Calculated properties

* intermetallic TiPt$_9$Al$_2$ (P4/mmm): r²SCAN elastic constant C$_{11}$ 357 GPa, elastic constant C$_{12}$ 198 GPa, elastic constant C$_{13}$ 198 GPa, elastic constant C$_{33}$ 355 GPa, elastic constant C$_{44}$ 118 GPa, elastic constant C$_{66}$ 121 GPa
* Na2MnAlS4 (I-4): r²SCAN average electron effective mass 17.00 m₀
* TlV(SO4)2 (P-3): r²SCAN+U nearest-neighbour S–O distance 1.45 Å, nearest-neighbour V–O distance 2.00 Å, nearest-neighbour Tl–O distance 2.98 Å
* K3NpO2F5 (I41/a): r²SCAN energy offset ΔE to the next same-spin valence band 0.00 eV, energy separation between the spin-up and spin-down valence-band maxima 1.18 eV